Computed values

| crystal | space group | theory | mean energy of a set of vacancies [eV] |
|---|---|---|---|
| MnGaGe | P4/nmm | r2SCAN meta-GGA | 0.92 |